First-principles data

## β-SiC, B interstitial, charge state +1, free-carrier scattering neglected
r2SCAN + T-matrix and Boltzmann transport results
remark: this method missed its lab check on dopants that give free carriers; the defect's scattering is probably a little low; may not be converged in the phonon mesh
lattice thermal conductivity at 300 K (1e17 defects/cm³): 504 W/(m K)
lattice thermal conductivity at 300 K (1e18 defects/cm³): 498 W/(m K)
lattice thermal conductivity at 300 K (1e19 defects/cm³): 451 W/(m K)
lattice thermal conductivity at 300 K (1e20 defects/cm³): 303 W/(m K)
lattice thermal conductivity at 300 K (1e21 defects/cm³): 158 W/(m K)